compound; symmetry; system; functional; remark; result
2H-MoS2; P63/mmc; F on S's site next to O on S's site, 2H polytype, at the measured lattice, charge 0, Cs symmetry, atom: the defect's F, with 3 Mo and 1 O as neighbours; DFT-r2SCAN; -; "single-atom (Einstein) wavenumber (stiffest axis, with all other atoms held) 409 cm-1; single-atom (Einstein) wavenumber (middle axis, with all other atoms held) 300 cm-1; single-atom (Einstein) wavenumber (softest axis, with all other atoms held) 240 cm-1"
gaseous LiF; -; name: lithium fluoride; binary-encounter-Bethe (BEB) theory on Hartree-Fock orbitals with an ωB97M-V threshold; this method missed its lab check; peak total electron-impact ionization cross section 2.99 Å²